DFT results

Within PET-MAD (a learned potential), O-covered Hf(0001) under a strain of -2% is found to have a O adsorption energy at 1/4 ML of -7.29 eV, a O adsorption energy from 1/4 to 1/2 ML of -6.92 eV, a O adsorption energy from 1/2 to 1 ML of -6.45 eV and a upright O vibration at 1/4 ML of 478 cm⁻¹. Within PET-MAD (a learned potential), an oxygen adlayer on a Re(ML)/Re/V(110) stack subjected to +3% strain is found to have a O adsorption energy at 1/4 ML of -4.39 eV, a O adsorption energy from 1/4 to 1/2 ML of -4.31 eV, a O adsorption energy from 1/2 to 1 ML of -3.66 eV and a upright O vibration at 1/4 ML of 523 cm⁻¹.